We ran HSEsol on a neutral magnesium interstitial in Mg₂Au₃Ag₄ (C2/m) (36-atom cell) and found that its density of states within about 0.4 eV of the Fermi level is 0.230 states/eV per atom.
We ran PBEsol on a neutral O vacancy in Ba2CoReO6 (Fm-3m) (40-atom cell) (remark: not the ground state; doubtful) and found that its calculated gap between filled and empty levels is 0.000 eV.